Computed values

ferruccite (NaBF4) (Cmcm) | PBE0@PBE | computed minimum vertical band gap: 11.01 eV
Tl$_{2}$Na$_{2}$PBr (#99) | HSE06@PBE | computed minimum vertical band gap: 0.922 eV
YLuO$_{3}$ (#194), uniaxial strain ∥ [0001]: -3.6% | PBE0@PBE | computed minimum vertical band gap: 5.700 eV
aluminium arsenide, uniaxial strain ∥ [001]: +4.5% | PBE | computed minimum vertical band gap: 1.470 eV; vs measured: unstrained AlAs (F-43m): smallest direct gap 3.02 eV (300 K)
lead monotelluride (#225) | HSE06 | computed minimum vertical band gap: 0.971 eV; vs measured: smallest direct gap 0.32 eV (rocksalt, 300 K, direct)
YAgSTe (#25), -2% biaxial strain parallel to (001) | PBE0@PBE | computed minimum vertical band gap: 1.912 eV
Sc2ZnSnO6 (P-6m2) | LDA | computed minimum vertical band gap: 0.598 eV
HfSnS$_{2}$Se$_{2}$ (#8), (001) biaxial strain, ε$_{∥}$ = +2.4%, ε$_{⊥}$ = 0 | optB88-vdW (remark: doubtful: the gap is so narrow that the bands may be crossed or inverted) | computed minimum vertical band gap: 0.066 eV